Computed values

V3TiC4 (#139) by r²SCAN => bulk modulus 306 GPa
Cd2Si2AsP3 (#5) by r2SCAN+rVV10 => E_f -0.25 eV atom⁻¹
YKTe2 (#166) by derived from AMSET without the carriers' screening of phonons (r2SCAN's bands fitted to HSE06's, with spin-orbit coupling), and from the phonons' Boltzmann equation (r2SCAN+rVV10) => n-type zT_max at 600 K with κ_lat extrapolated from 300 K 0.304
Fe5O13P3 (#11) by r2SCAN+U => bulk modulus 91 GPa
AgAsO2(104) surface (#61) by r²SCAN (remark: perhaps lowered by a distortion) => surface energy per unit area 0.19 J/m2
B1 CaPo by r²SCAN => magnetic moment 0.00 μ_B/atom
BaAg2O2 (I41/amd) by r²SCAN => modulus of elasticity in shear 21 GPa, Young's modulus 57 GPa
CdBeSi2As4 (#82) by derived from AMSET without the carriers' screening of phonons (r2SCAN's bands fitted to HSE06's, with spin-orbit coupling), and from the phonons' Boltzmann equation (r2SCAN) => n-type zT_max at 600 K with κ_lat extrapolated from 300 K 0.412
AlAuLa (#62) by r²SCAN => E_f -0.80 eV atom⁻¹
TiSn9O20 (C2/m) by Boltzmann equation in r2SCAN => ratio of κL in the most conductive direction to that in the least conductive at 300 K (Boltzmann transport, r²SCAN) 1.40, lattice thermal conductivity along the least conductive direction at 300 K (BTE, r2SCAN) 20.04 W/mK, average frequency-normalised phonon broadening at 300 K at the r2SCAN level 1.0 %, mean κ_lat at T = 300 K obtained by solving the phonon Boltzmann equation with r2SCAN force constants 23.86 W/mK
InGa7N8 (Cm) by perturbation theory (r2SCAN) => high-frequency dielectric constant ε∞ used in the AMSET calculation 5.7
Al4CdAs4Se(11-26) surface (#160) by r²SCAN => surface energy per unit area 0.86 J/m2
Ir5Hf2Si3 (#36) by r²SCAN => E_f -0.92 eV atom⁻¹
Zn9Ni3Zr (#12) by r²SCAN => phonon-limited resistivity along the most conductive direction at 300 K 24.20 μΩ-cm
orthorhombic BaI2 (Pnma) by HSE06 (remark: with a line 69% as strong at 58 cm⁻¹) => dominant Raman peak frequency from the HSE06 hybrid functional 94 cm^-1
Al2Si2O7 (#14) by r²SCAN => lattice thermal conductivity κa at 300 K from r2SCAN BTE calculations 19.31 W/mK, BTE-calculated b-direction phonon thermal conductivity κph at 300 K in r2SCAN 18.84 W/mK, c-axis lattice thermal conductivity at 300 K from the Boltzmann transport equation with r2SCAN 17.81 W/mK, Λ at κ_cum/κL = 0.5 (r2SCAN phonon BTE, 300 K) 112.7 nm, r2SCAN-BTE orientationally averaged lattice thermal conductivity at 300 K in the isotopically pure limit 19.02 W/mK, four-phonon scattering rate of heat-carrying phonons normalized to their total rate at 300 K (Boltzmann equation, r2SCAN functional) 7.2 %
CaIn2P2 (P63/mmc) by perturbation theory (r2SCAN) => high-frequency dielectric constant ε∞ used in the AMSET calculation 10.1
Ag3LiO4(1-11) surface (#2) by r²SCAN => electron work function 5.49 eV
Mn6Si2B (#189) by Meep, on r2SCAN => extinction ratio of the wire-grid polariser at a wavelength of 248 nm 29.6 dB, transmission of the wire grid at 248 nm 44 %
K3LuP2O8 (#147) by r2SCAN0, of the electrons alone, at long wavelengths => optical birefringence 0.026, refractive index n 1.573
Ag2TeS (Cmc21) by r2SCAN+rVV10 => crystallographic density Dx 6.43 g/cm³, energy above the lowest-energy combination of other phases 70 meV per atom, cohesion energy 2.99 eV atom⁻¹, N(EF) 0.11 per eV per atom
Ti3TaCo8 (R3m), (01-15) surface by r²SCAN => surface energy per unit area 2.63 J/m2
Sn2HgBeAs4 (#121) by r2SCAN+rVV10 => crystallographic density Dx 6.27 g/cm³, energy above the lowest-energy combination of other phases 16 meV per atom, cohesion energy 3.11 eV atom⁻¹
Zr3Te (#82) by r²SCAN => crystallographic density Dx 7.25 g/cm³, energy above the lowest-energy combination of other phases -20 meV per atom, cohesion energy 5.41 eV atom⁻¹, N(EF) 0.70 per eV per atom